First-principles data

formula & space group & case & method & result \\
\hline
trigonal LaMgIO6 & P312 & temperature: 300 & Boltzmann equation in PET-MAD, on a structure that the potential relaxed and DFT didn't & Tr(κL)/3 at room temperature (BTE, ML interatomic potential) 7.23 W/mK; largest eigenvalue of the κl tensor at room temperature (MLIP + BTE) 7.52 W/mK; min. principal κL (300 K, BTE, MLIP) 6.63 W/mK; MLIP-based Boltzmann-transport lattice thermal conductivity anisotropy (highest/lowest direction) at room temperature 1.13; mean phonon thermal conductivity κph at room temperature for isotopically pure material (Boltzmann transport, machine-learned force field) 7.25 W/mK; MLIP-predicted mean relative line width of the phonon modes at room temperature from the Peierls-Boltzmann equation 1.31 % \\
orthorhombic YHfZrPt2AuSb4 & I2_12_12_1 & - & r²SCAN & formation energy per atom -0.83 eV atom⁻¹ \\